formula, case, theory, remark, result
cluster of 3 Cu atoms on the 2×1-reconstructed Si(100) surface with one H adsorbed on each dimer atom, unreacted with the surface, rev-vdW-DF2, the same calculation in r2SCAN+rVV10 missed its lab check; rests on an intact structure that is metastable against reacting with the surface; the flat form isn't level, energy of the heaped or upright form less the flat-lying form 0.44 eV
"a single Ru adatom on Mo(110), with half a layer of O in threefold hollows (2×1)", -, RPBE, "the same calculation in r2SCAN+rVV10 missed its lab check on metal adatoms; a lower site may have been missed; the adatom is metastable, as it's lower once it enters or rearranges the surface", adsorption energy from the free atom (negative if bound) -4.153 eV
baddeleyite-type HfO₂, "Ba replacing Hf, N↑ − N↓ equivalent to 1 μB at q = -1 and 0 μB at q = -2", DD-r2SCAN + one-dimensional multiphonon theory with HSE06 coupling, "one charge is never the lowest (negative U); the host also self-traps holes; from an extrapolated curve; other routes probably dominate; near or past the s-wave limit, so it only shows fast capture; depends on where the coupling is taken; such values missed their lab check badly, and real capture can be far faster", direct multiphonon capture cross-section at 300 K (hole capture at charge -2) 4.3e-16 cm²
one Nb atom on free-standing graphene with a divacancy whose 4 rim atoms are replaced by O, -, HSE06+rVV10 on r2SCAN+rVV10 geometries, the same calculation in r2SCAN+rVV10 missed its lab check; a lower state that displaces an atom of the sheet isn't counted, "binding energy (at its deepest site, against the free atom, positive if bound) 4.06 eV; energy relative to an adatom on the pristine sheet (at its deepest site) -2.86 eV"
"one Co atom on free-standing monolayer 1T-SnS2 with two S vacancies, one in each face and as close as they can be", -, RPBE on r2SCAN+rVV10 geometries, not checked against measurements, barrier to pass through the sheet from where it lands 1.64 eV
amorphous SiO₂ with 4.1 OH/nm², "reaction O-H* + SiH3(NiPr2) → O-SiH3* + HNiPr2 (first ligand exchange), surface supercell of 1.45 nm²", HSE06-D3(BJ)//r2SCAN+rVV10, r2SCAN+rVV10 missed its lab check on barriers; one patch of a glass that a learned potential made; the reference surface relaxed to a lower form, "activation barrier (from the adsorbed state) 0.20 eV; transition-state energy (relative to the separated reactants) -0.94 eV; reverse barrier (from the adsorbed products) 0.34 eV; overall barrier (largest rise from any state to a later one, desorption included) 0.59 eV"
"Sn silicate Sn-O scission by HF₂⁻ (Sn(OH)₃-OSi(OH)₃ cluster, aqueous phase)", "3 additional explicit waters, etchant concentration 1 mol/L, via initial coordination of the entering group to the metal", ωB97M-V/SMD//B3LYP-D4, "this method missed its lab check; includes the metal's uptake of water; the metal may hold too few waters; forms with a further bridge, which can be much lower, were left out", "Gibbs energy of the third intermediate relative to the separated reactants (with the bond whole and a new group other than water on the metal, 25 °C) -77.4 kJ/mol; Gibbs energy of the fourth transition state relative to the separated reactants (Sn-O breaks, 25 °C) -48.5 kJ/mol; Gibbs energy of the product complex relative to the separated reactants (25 °C) -88.3 kJ/mol"
amorphous Si₃N₄ (4.3 NH₂ and 4.3 NH per nm²) relative to amorphous SiO₂ (4.1 OH per nm²), "initial uptake of MoCl5 after the inhibitor bis(dimethylamino)dimethylsilane (100 Pa; a full layer wherever it stays), precursor supplied at 10 Pa", transition-state theory on HSE06-D3(BJ)//r2SCAN+rVV10 (no better than guessing on published processes), "r2SCAN+rVV10 missed its lab check on sticking probabilities; first steps on ideal surfaces, not a film's selectivity; one patch of a glass that a learned potential made; the slab has a lower form; this approach missed its lab check on selectivity", log10 of the uptake rate on Si3N4 over that on SiO2 (250 °C) 8.8
InGaZnO₄ in the amorphous phase, "Ga atom (bonded to 4 O at 1.85 to 1.94 Å), quenched, defect-free, sample ID 1", LAK on r2SCAN geometries, such values missed their lab check; a learned potential made the glass, quadrupole coupling C_Q of ⁷¹Ga 23.0 MHz
hafnon (HfSiO₄), Zr replacing Hf, DD-RSH-CAM, less sure for a partly filled d or f shell; the carriers may be the host's own; a charge may not be stable, transition level above valence band (-1/-2) 8.55 eV; transition level below conduction band (-1/-2) 0.31 eV
reaction NiCp2* → Ni(Cp)* + (Cp)* on Si-terminated NiSi2(111), -, rev-vdW-DF2, this method puts whole depositions too far uphill, reaction energy (each species adsorbed separately) -1.87 eV
amorphous Al2O3 on amorphous InGaZnO4, "O atom (bonded to 1 Ga at 1.88 Å, 2 Zn at 2.04 to 2.06 Å and 1 In at 2.32 Å; 6.6 Å into the amorphous InGaZnO4 from the interface) in a stack", HSE, one small model of the interface, intrinsic-atomic-orbital (IAO) charge of O (ground state) -1.03 e